First-principles data

monoclinic Al$_2$B$_4$PAs$_5$ (Cm), neutral vacancy on the As sublattice (site 4 of 5), 36-site supercell / r²SCAN / largest shift of a host atom: 0.561 Å
orthorhombic Sr$_2$Pd$_2$Ga intermetallic (Fdd2) / PET-OMAD-S (machine-learned potential) / bulk modulus: 52 GPa
trigonal FeCo$_3$Pd$_2$ intermetallic (P3m1), (11$\bar{2}$0) surface plane, film 3.9 angstroms in thickness / GGA-PBEsol / density of states within about 0.2 eV of the Fermi level: 1.241 states/eV per atom / largest spin moment on one atom: 2.997 μB
monoclinic Ga$_6$Te$_2$Se$_3$S (Cm), sheet, layer count 1 / r2SCAN+D3(BJ) / hole mass (harmonic mean over directions): 0.502 m_e
tetragonal Ba$_2$SrLu$_2$O$_5$Te (I4/mmm) / HSE / theoretical band gap: 3.2 eV
rhombohedral ordered Hf$_{0.75}$Ti$_{0.25}$S$_2$ (R$\bar{3}$m), sheet, 2-layer slab / rVV10 / electron affinity: 5.7 eV
MnFeB3 (Cmcm), (001) surface, 8.8 Å film / HSE / work function: 5.1 eV
trigonal CaLa$_2$Te$_3$ (calcium lanthanum telluride) (P$\bar{3}$m1) / r²SCAN / formation energy: -1.9 eV per atom